{"formula": "W₂EuFrO₈", "sg": "C2/c", "xc": "r²SCAN+U", "m(Eu) [Bohr magnetons]": 5.98}
{"formula": "Ruddlesden-Popper barium orthostannate", "xc": "HSE06", "calculated E_g [eV]": 4.4}
{"formula": "AcCrO4", "sg": "I41/amd", "xc": "r²SCAN+U", "ΔH_f [eV per atom]": -2.8}
{"formula": "Pt₄TiSc₃", "sg": "I4/mmm", "xc": "r²SCAN", "abs. cross section per particle volume (small sphere in water, 400–700 nm) [μm²/μm³]": 28, "abs. cross section per particle volume (small sphere in water, 700–1350 nm) [μm²/μm³]": 5.2}
{"formula": "Mg2Co2In", "sg": "Immm", "xc": "r²SCAN", "B_0 [GPa]": 78}
{"formula": "IrMg₂Si₂", "sg": "P4/mbm", "xc": "r²SCAN", "plasma frequency [eV]": 3.99, "rms band velocity at the Fermi level [×10⁵ m/s]": 8.50, "ρ_0 × λ [×10⁻¹⁶ Ω m²]": 26.6, "min. plasma freq. [eV]": 3.48, "ħω_p (max) [eV]": 4.84, "ρ × λ (best axis) [×10⁻¹⁶ Ω m²]": 18.3}
{"formula": "C₁₀H₁₈O₄S₂", "sg": "P2₁/c", "xc": "r²SCAN+rVV10", "ΔH_f [eV per atom]": -0.2}
{"formula": "U₂CrNa₂Se₆", "sg": "C2/m", "xc": "HSE06", "calculated E_g (direct) [eV]": 1.16}
{"formula": "BiKP₂S₇", "sg": "P2₁/c", "xc": "r²SCAN+rVV10 shifted to the HSE06 gap", "refractive index for 589 nm light polarised at an angle of 10° to the a-axis": 2.56, "n (E ∥ b, λ = 589 nm)": 2.62, "RI at 589 nm (11° from the c axis)": 2.73}
{"formula": "Mo2Co6P3", "sg": "Pmmn", "xc": "r²SCAN", "magnetic moment [μB per atom]": 0.6}
{"formula": "GaIrFe₂", "sg": "F4̄3m", "xc": "r²SCAN + SOC", "orbital moment per Ir atom (M ∥ a) [Bohr magnetons]": 0.035, "orbital moment per Ga atom (M ∥ a) [Bohr magnetons]": 0.004}
{"formula": "LiAlSe2", "sg": "Pna21", "xc": "r²SCAN + SOC", "valence-band spin splitting [meV]": 0.00, "valence-band spin-splitting strength α_v [eV Å]": 0.13, "magnitude of the conduction-band spin splitting [meV]": 0.00}